Task: estimate the HSE06 + SOC result for the InₓGa₁₋ₓN (x = 0.125)–GaN heterointerface, (10−10) orientation, at the in-plane lattice constant of GaN.
Answer: conduction-band edge of GaN above that of In₀.₁₂₅Ga₀.₈₇₅N 0.308 eV, theoretical Eg(In₀.₁₂₅Ga₀.₈₇₅N) 2.769 eV and theoretical Eg(GaN) 3.222 eV